DFT results

Within rev-vdW-DF2, CH3N(C)CH2 on Ni(111) is found to have a minimum adsorbate–surface C–Ni distance of 1.82 Å, a minimum adsorbate–surface N–Ni distance of 2.17 Å, a r_max(C–N), adsorbate-internal bonds of 1.47 Å and an adsorbate C–H bond length of 1.10 Å.